Calculated properties

[B2GP-PLYP-D3(BJ)//ωB97X-D3(BJ)] the gas-phase dissociation Co(CO)2(NO)(N2) → Co(CO)2(NO) + N2 (remark: not checked against measurements): BDE at 0 K = 0.68 eV
[HISS] O vacancy near the amorphous Al2O3/amorphous InGaZn4O7 interface, distance to interface 2 = 3.8 Å, in a-InGaZn4O7, nearest neighbors 1 × Ga, 1 × In, 1 × Zn (remark: one site in one model; a metastable level in HSE06; the glass itself may hold the carrier; the defect moves or rebonds away from this site; a nearby site is lower; a lower state of another sort isn't counted; not converged with the cell's size; a lower structure may be missing; the same calculation in HSE06 missed its lab check): thermodynamic transition level ε(+2/+1) relative to the valence band maximum of amorphous InGaZn4O7 = 2.86 eV
[PBEsol] rhombohedral indium gallium zinc oxide in R3m, As-on-Ga substitution, ordered structure, +2 charge state (remark: its small supercell probably lowers the symmetry): minimum principal value of the onsite force-constant tensor Φ_ii of the arsenic atom = 28.5 eV/Å², on-site IFC of As (intermediate axis) = 38.4 eV/Å², on-site force constant of As along the stiffest direction = 38.5 eV/Å²
[HSE06 ΔSCF on r²SCAN+rVV10 geometries] fluorinated monoclinic HfO2(-111), with 18.3 F per nm², C atom (bonded to 2 C and N) of intact adsorbed aniline, coverage 0.76 per nm² (remark: its lab check passed, but had no case like this; the surface is metastable, as it has a lower form; a bond of the surface opens): C 1s XPS peak position on a binding-energy scale zeroed at the adsorbate-free surface's vacuum level and calibrated with one measured line = 292.25 eV
[HSE06] wurtzite gallium nitride in P63mc, vacant Ga site, spin magnetic moments of 1 and 0 μB in charge states -2 and -3, respectively (remark: such values missed their lab check): relaxation energy in charge state -2, from the equilibrium geometry of charge state -3 = 0.55 eV, Huang–Rhys factor for lattice relaxation after the charge-state change -3 → -2, evaluated in charge state -2 = 13, effective phonon frequency ħΩ for charge state -2 in the -2/-3 configuration coordinate diagram = 37 meV, relaxation energy in charge state -3, from the equilibrium geometry of charge state -2 = 0.65 eV, Huang–Rhys factor for lattice relaxation after the charge-state change -2 → -3, evaluated in charge state -3 = 14, effective phonon frequency ħΩ for charge state -3 in the -2/-3 configuration coordinate diagram = 41 meV
[r2SCAN] a-In–Ga–Zn–O with cation ratio In:Ga:Zn = 1:2:1, O atom (bonded to 1 In and 2 Ga; 2.81 Å from the defect) at interstitial H (charge -1; as a hydroxyl; nearest metals Ga at 2.5 Å, Ga at 2.6 Å, Zn at 2.6 Å, In at 2.8 Å and Ga at 2.8 Å) (remark: such values missed their lab check; a learned potential made the glass; it may ionize in a larger cell; metals trap two of the electrons, and in HSE06 such forms are almost never as stable as charge +1): ¹⁷O C_Q = 5.34 MHz, electric-field-gradient (EFG) asymmetry η = 0.53
[r²SCAN+rVV10] amorphous SiO2 with 4.1 OH per nm², reaction O-SiH2I* + H2O → O-SiH2(OH)* + HI (co-reactant's ligand exchange; following O-H* + SiH2I2 → O-SiH2I* + HI; the grafted Si is bonded to one O of the surface), 1.45 nm² cell (remark: this method missed its lab check on barriers; one patch of a glass that a learned potential made): E_a from the adsorbed state = 0.62 eV, saddle-point energy relative to the separated reactants = 0.06 eV, E_a,rev (from adsorbed products) = 0.74 eV
[r²SCAN+rVV10] Si(110), with one H on each top Si atom, after adsorbing 3.2 HF per nm², 1.25 nm² cell (remark: a rebuilt layer, which a real surface needn't reach): Q_Bader (mean) of added F bound to 1 Si = -0.87 e, mean F-Si bond length for added F bonded to 1 Si = 1.590 Å
[optB88-vdW//rev-vdW-DF2] OH* + * → H* + O* on Ir(111), with * a surface site (remark: the same calculation in rev-vdW-DF2 missed its lab check): activation energy (E_a) relative to the adsorbed reactant state = 0.96 eV
[r²SCAN+rVV10] short-circuited CoSi2/o-Hf0.5Zr0.5O2/CoSi2 heterostructure (polar Pca2_1 phase, Si-terminated electrodes, all layers (001)-oriented), 8 cation planes thick, ordered alloy, fluorite-type CoSi2 strained to fit the film, abrupt single-domain model, polarization counted from cubic fluorite, with 1 O removed for each outermost cation at its top interface, polarized toward the top interface, planes counted from the interface that the polarization points away from (remark: not checked against measurements; the electrode is strained by up to 5.1%): plane-resolved DOS at E = E_F in cation plane no. 1 = 0.055 per eV per cation, plane-resolved DOS at E = E_F in cation plane no. 2 = 0.0073 per eV per cation, plane-resolved DOS at E = E_F in cation plane no. 3 = 0.00032 per eV per cation, plane-resolved DOS at E = E_F in cation plane no. 4 = 9.1e-05 per eV per cation, plane-resolved DOS at E = E_F in cation plane no. 5 = 0.00067 per eV per cation, plane-resolved DOS at E = E_F in cation plane no. 6 = 0.0067 per eV per cation
[r²SCAN+rVV10] supported Pd_3 cluster on bare TiN(100), most favorable adsorption geometry found, cluster unreacted with the surface (remark: this method missed its lab check): binding energy per atom relative to free atoms (positive = bound) = 3.32 eV
[ωB97M-V//PBE0-D3(BJ) in PySCF] gas-phase reaction GaMe2Cl + H2O → GaMeCl(OH) + CH4 (remark: not checked against measurements): reaction enthalpy ΔH_r at T = 298 K = -71.3 kJ mol⁻¹
[RPBE ΔSCF on r²SCAN+rVV10 geometries] adsorbate-free Ru (0001) facet, Se atom (bonded to 2 H, and to Ru of the surface) of intact adsorbed H2Se, areal coverage of 0.99 per square nanometer (remark: its lab check passed, but had no case like this; its calibration, in a metal, may not carry over; at best metastable, as a reacted form is lower): Fermi-referenced Se 3d5/2 XPS binding energy calibrated to a single measured peak = 55.88 eV
[rev-vdW-DF2//r²SCAN+rVV10] pristine TiC(100) surface, etch step XeF2(g) → 2 F (each on 1 Ti) + Xe (on 1 Ti) (XeF2 breaking its Xe-F bond), simulation cell with a 1.21 nm² cross-section parallel to the surface (remark: not checked against measurements): product energy with respect to the separated reactants = -4.80 eV
[HSE06+D3(BJ)//r²SCAN+rVV10] single Rh adatom on monolayer MoSe2, unreacted with the surface (remark: the same calculation in r2SCAN+rVV10 missed its lab check): adatom adsorption energy vs. free atom, sign chosen so that positive means bound = 2.50 eV
[HSE06] oxygen interstitial defect in amorphous In-Ga-Zn oxide of metal composition In:Ga:Zn = 5:1:3, at a site where it rests at charge 0 as a peroxide ion, with O bonded to Ga at 1.92 Å, In at 2.46 Å, In at 2.61 Å, and O bonded to Zn at 2.11 Å, In at 2.15 Å (remark: a learned potential made the glass; not checked against measurements, and a related check on crystals missed; the RPA puts such levels lower in energy; one site in one model): charge-state transition level (0/-2) under the CBM = 0.76 eV
[r²SCAN+rVV10] ZrO2 glass, one He atom, TS geometry at one supercell's bottleneck, ringed by 4 Zr and 4 O atoms and centred 1.55 Å from the nearest atom of the empty host, with a closest He–O contact of 2.03 Å (remark: a learned potential made the glass; bonds of the glass change): guest harm. vib. freq. (highest, glass fixed) = 800 1/cm, guest harm. vib. freq. (2nd highest, glass fixed) = 380 1/cm
[RPBE//rev-vdW-DF2] reaction MoCp(CO)2* → MoCp(CO)* + CO* on Mo(321) (remark: the saddle has no imaginary mode on a rigid slab): activation energy (E_a) relative to the adsorbed reactant state = 0.18 eV
[PBE0-D3(BJ)//ωB97X-D3(BJ)] gas-phase dissociative electron attachment e⁻ + SeMeBr → SeMe + Br⁻ (remark: not checked against measurements): thermochemical onset at 0 K = -1.03 eV
[ωB97M-V/SMD//B3LYP-D4] aqueous cleavage of the Ge-Cl bond of Ge(OH)3-Cl by HF with H3O⁺, associative reaction path, 1 M etchant as a preformed complex, 3 added explicit waters (remark: this method missed its lab check; the change with temperature is unreliable): Gibbs energy of activation at 80 °C taken as the largest increase from the reactants or any preceding minimum = 54.9 kJ mol⁻¹, log10(k_Eyring/s⁻¹) per bond at 80 °C with 1 mol/L pre-associated etchant = 4.7
[harmonic transition-state theory on r²SCAN+rVV10//rev-vdW-DF2] Pt(CH3)2* → Pt(CH3)* + CH3* step on the Si-terminated PtSi(011) surface, indexed with b < a < c (remark: the same calculation in rev-vdW-DF2 missed its lab check on barriers; a pose with a barely broken bond is lower; the barrier may be too low, as DFT didn't follow the whole path; an earlier saddle may be higher): log10(k_f/s⁻¹) at 200 °C = 13.0, log10(k_f/s⁻¹) at 300 °C = 13.1, log10(k_f/s⁻¹) at 400 °C = 13.1
[r²SCAN+rVV10] tetragonal (P42/nmc) Hf0.5Zr0.5O2 with Ge on 6.25% of the cation sites, clamped to the polar phase's (111) plane at 0% biaxial strain, in its own lowest orientation, one quasi-random Hf15Zr15Ge2O64 cell: mean Ge charge state from Bader partitioning, positive for electron loss = 2.49 e, mean Hf charge state from Bader partitioning, positive for electron loss = 2.74 e, mean Zr charge state from Bader partitioning, positive for electron loss = 2.70 e, mean O charge state from Bader partitioning, positive for electron loss = -1.35 e
[r2SCAN] a-In–Ga–Zn–O with cation ratio In:Ga:Zn = 3:1:1, In atom (bonded to 6 O at 2.14 to 2.28 Å), quenched sample no. 2, free of defects (remark: such values missed their lab check, which had only other elements; a learned potential made the glass): nuclear quadrupole interaction constant C_Q(¹¹⁵In) = -176 MHz, electric-field-gradient (EFG) asymmetry η = 0.17
[r2SCAN] zinc-blende ZnSe, interstitial Co atom: minimum Co–Se interatomic distance in charge state +2 = 2.42 Å
[r²SCAN+rVV10] Ir_2 cluster supported on a MoS2 monolayer, energetically preferred flat adsorption geometry: d_min(Ir-Ir) in the cluster = 2.62 Å, d_min to surface S = 2.17 Å, Σq_Bader over the cluster atoms = 0.23 e, Hirshfeld-partitioned net spin moment on the supported cluster = 0.0 Bohr magnetons, E_adh (vs. isolated cluster at its as-adsorbed geometry, positive if bound) = 4.49 eV
[RPBE//PBE0-D3(BJ)] gas-phase reaction CH2CHI → C2H2 + HI (remark: the same calculation in ωB97M-V missed its lab check on main-group barriers): activation enthalpy of an individual reaction step at 298 K = 225.6 kJ mol⁻¹
[LC-ωPBE-D3(BJ)/SMD//B3LYP-D4 with no outer waters] aqueous conversion of [Fe(C4H4O6)(H2O)3] (octahedral, quintet, ligand bound by 1 alcohol OH and 2 carboxyl O, protonated at alcohol O and coordinated alcohol O) to [Fe(C4H4O6)(H2O)5] (octahedral, quintet, ligand bound by 1 carboxyl O, protonated at alcohol O ×2), balanced by liquid water; ligand, in any protonation state: L-tartrate (remark: not checked against measurements): standard free energy change ΔG° at 25 °C = 15.7 kJ mol⁻¹
[HSE06 on r²SCAN+rVV10 geometries] polar orthorhombic (Pca21) ZrO2 with Ba on 3.12% of the cation sites and compensating vacancies on 1.56% of the O sites, stress-free, one quasi-random Zr31BaO63 cell, uniform polarization reversal with oxygen crossing the cation planes, through Pbcm (remark: not checked against measurements): activation barrier for ferroelectric switching = 156.0 meV per formula unit
[r²SCAN ΔSCF on r²SCAN+rVV10 geometries] fluorinated β-Ga2O3(010), with 2.9 terminal F and 8.7 bridging F per nm², surface O atom (bonded to 4 Ga; 2.9 Å below the surface's top heavy atom; one of 4 alike) (remark: its lab check passed, but had no case like this; the surface is metastable, as it has a lower form): O 1s binding energy (referenced to the vacuum level, calibrated to one measured line) = 538.16 eV, O 1s core-level shift with respect to the substrate line = 0.29 eV, O 1s XPS shift due to initial-state effects, measured from the substrate's own peak = 0.41 eV, final-state contribution to the O 1s core-level shift relative to the substrate peak = -0.12 eV
[PBE0-D3(BJ)//ωB97X-D3(BJ)] IrO2 + OH dissociation channel of the isolated IrO2(OH) molecule (remark: not checked against measurements): BDE at 0 K = 3.54 eV
[ωB97M-V//ωB97X-D3(BJ)] gaseous Co(OH), name: hydroxocobalt (remark: spin-contaminated; not a one-electron transition, so may not be a spectrum's first strong band): Co(3d) character of the hole left by vertical ionisation = 93 %, O(2p) character of the hole left by vertical ionisation = 6 %, root-mean-square (RMS) radius of the orbital from which the electron is removed in vertical ionization = 0.8 Å
[PBEsol on HSE06 geometries] beta-silicon nitride, complex of a P-on-Si substitution and a B-on-Si substitution, charge +1, spin 1/2, about C1 symmetry, nucleus: B with 4 N at 1.56 to 1.71 Å, part of the defect, 1.71 Å from the atom with the most spin (remark: the sign means little, as η is near 1): boron-11 quadrupole coupling constant (QCC) = -0.86 MHz